DFT results

According to r2SCAN, RhPt$_3$ (space group Pm$\bar{3}$m, #221) has an E$_f$ of -0.01 eV atom⁻¹.
At the r²SCAN+D4 level, a neutral F vacancy (V$_{F}$) (site 1 of 3) in CuZnF$_5$ (space group C2/c, #15) (cell size N$_{atoms}$ = 28) (remark: not the ground state) shows a M$_{tot}$ per cell of 5 μB and a largest atomic spin magnetic moment of 1.197 μB.
According to HISS, ZrCr$_6$P$_4$ (space group P$\bar{6}$m2, #187) has a near-Fermi-level density of states (DOS, window half-width ≈ 0.4 eV) of 0.509 states/eV per atom.
According to HSE06, ordered Zn$_{0.75}$Cd$_{0.25}$S (space group Pm, #6) has a density of 4.268 g/cm^3, an average nearest-neighbor distance ⟨d$_{NN}$⟩ of 2.369 angstrom, an a-axis lattice constant of 6.795 angstrom, a lattice parameter b of 3.904 angstrom, a lattice constant c of 13.02 angstrom and an angle between the a and c axes of the conventional cell of 100.2 degrees.
According to r2SCAN, Ge substituting for Pb in a sheet of PbFAt (1 in 8) has an a-axis lattice constant of 4.209 angstrom, a thickness between the outermost atoms of 6.399 angstrom, an average bond length at the dopant site (4 nearest neighbors) of 2.110 angstrom and a relative change in area per atom of -1.349 %.
At the HSE06 level, a (010)-oriented surface of Ge$_5$Si (space group P2$_1$/m, #11) (hydrogen-terminated film, 6.0 Å thick) shows a computed band-gap energy of 2.06 eV.
At the HSE06 level, a (010)-oriented surface of Mn$_2$TiSe$_4$ (space group Cm, #8) (3.5 Å thick film) (remark: doubtful: it includes the strain energy of another functional's geometry) shows a surface energy per unit area of 0.10 J m⁻².
According to r²SCAN+rVV10, Ti$_2$Pt$_2$Se$_7$Te (space group Pm, #6) has a near-Fermi-level density of states (DOS, window half-width ≈ 0.4 eV) of 0.338 states/eV per atom.
At the MS0 level, Ba$_3$ScBi$_2$O$_9$ (space group P$\bar{3}$m1, #164) shows a near-Fermi-level density of states (DOS, window half-width ≈ 0.4 eV) of 0.098 states/eV per atom.
According to r2SCAN, a Ti dopant on a Nb site (Ti$_{Nb}$) in NbNiB (space group P$\bar{6}$2m, #189) (substitution level 1/9) has an a-axis lattice constant of 5.885 angstrom, a lattice constant c of 3.285 angstrom, an average bond length at the dopant site (11 nearest neighbors) of 2.525 angstrom and a relative change in mean atomic volume of -0.608 %.
According to r2SCAN, Zr substituting for Hf (15-fold site) in Hf2TiPd4As4 (space group P1) (1 in 6) has a computed energy gap between occupied and unoccupied states of 0.000 eV.
At the PBEsol level, a Ni dopant on a Ti site (Ni$_{Ti}$) in HfGa2-type TiAl$_2$ (substitution level 1/8) shows a near-Fermi-level density of states (DOS, window half-width ≈ 0.4 eV) of 0.483 states/eV per atom.
At the r²SCAN+D3(BJ) level, TaPt$_2$SSe$_5$ (space group Cm, #8) shows an E$_f$ of -0.54 eV atom⁻¹.
At the SOGGA level, body-centered cubic vanadium shows a near-Fermi-level density of states (DOS, window half-width ≈ 0.4 eV) of 1.635 states/eV per atom.
According to PET-OMAD-S (machine-learned potential), K$_3$RbAuBr$_2$Cl (space group Pm, #6) has an E$_f$ of -1.41 eV atom⁻¹.
At the r2SCAN level, a (001)-oriented surface of HfCrSi (space group Pnma, #62) (11.7 Å thick film) shows a surface energy per unit area of 2.72 J m⁻².